formula  symmetry  functional  net moment [μB per atom]
NaIr<sub>2</sub>B<sub>2</sub>  I4/mmm, tetragonal  r²SCAN  0.0